monoclinic ZrO2 (P21/c), pair made of a substitutional fluorine impurity at the oxygen site and a vacant oxygen site (F(O)–Va(O)) by HSE => binding energy (positive if they attract) (F_O(+1) + v_O(+2) → F_O–v_O(+3)) -0.30 eV, binding energy (positive if they attract) (F_O(+1) + v_O(+1) → F_O–v_O(+2)) -0.20 eV, binding energy (positive if they attract) (F_O(+1) + v_O(0) → F_O–v_O(+1)) 0.02 eV, binding energy (positive if they attract) (F_O(+1) + v_O(-1) → F_O–v_O(0)) 0.30 eV, binding energy (positive if they attract) (F_O(0) + v_O(-1) → F_O–v_O(-1)) 0.32 eV
YCr2SiC (100) surface (Cmcm), top layer YCr2SiC, then YCr2SiC by r²SCAN => outer atoms move out from slab middle (Cr) -0.02 Å, outer atoms move out from slab middle (Y) -0.25 Å, outer atoms move out from slab middle (Si) 0.17 Å, outer atoms move out from slab middle (C) -0.22 Å
C4H6AgN3 (I-42d), vacant hydrogen site (Va(H)), Wyckoff position 16e at (0.06, 0.62, 0.63) by DD-RSH-CAM => transition level above valence band (+1/0) 1.23 eV, transition level below conduction band (+1/0) 5.21 eV, transition level above valence band (0/-1) 4.48 eV, transition level below conduction band (0/-1) 1.97 eV
Ca2RhZn3 (R-3m), (0001) surface, ending in half a plane of Rh over Ca by r²SCAN => work function 2.6 eV
B2 YZn (Pm-3m), (100) surface, ending in Zn over Y by r²SCAN => work function 4.3 eV
rock-salt YS (111) surface (Fm-3m), top layer a half-occupied layer of S, then Y by r²SCAN => surface energy 1.2 J/m²
ScCrC2 (10-10) surface (P63/mmc), top layer Cr (out of CrC2), then 2 C (out of CrC2) and 2 Sc by r²SCAN => work function 3.2 eV
ordered Sb2Te1.5Se1.5 (Cm) by r2SCAN+rVV10 => layer thickness between outermost nuclei 7.15 Å, layer spacing in the crystal 10.05 Å, shortest contact between layers 3.80 Å
Hf2Ti2N3 (001) surface (C2/m), top layer Ti, then N by r²SCAN => outer atoms move out from slab middle (Ti) -0.10 Å
K4ZnBi2 (110) surface (C2221), top layer a half-occupied layer of K, then K by r2SCAN+rVV10 => surface energy 0.3 J/m²
Pd(IO3)2 (Pbca), interstitial copper (Cu(i)) by r2SCAN+rVV10 with HSE06 band edges => zero phonon line (hole capture at charge 0) 1.99 eV, relaxation energy (hole capture at charge 0) 0.36 eV, emission peak if radiative (hole capture at charge 0) 1.63 eV, emission width at 300 K (hole capture at charge 0) 0.39 eV
zircon-type HfSiO4, migration of the N(O)–Va(O) pair, -1 charge state by HSE (remark: At the highest saddle the closed shell isn't the lowest electronic state; this method missed its lab check) => migration barrier (along [0 1 0]) 4.20 eV
Ce3In (Pm-3m), Cu at infinite dilution by r²SCAN (remark: it replaces Ce) => heat of solution at saturation 0.94 eV, change of volume -23.3 Å³ per solute atom
rock-salt NbC (Fm-3m), (100) surface, ending in NbC over NbC by r²SCAN => tensile surface stress averaged over directions 2.7 N/m
MnNi2Al3 (P4/mmm), (100) surface, ending in half a plane of Al over MnNi2 by r²SCAN => tensile surface stress averaged over directions 3.3 N/m
C7H7NO5U (01-1) surface (P-1), top layer H (out of CH), then H, C, a half-occupied layer of C, H, C, O, C (out of CH) and HN by r2SCAN+rVV10 => surface energy 0.2 J/m²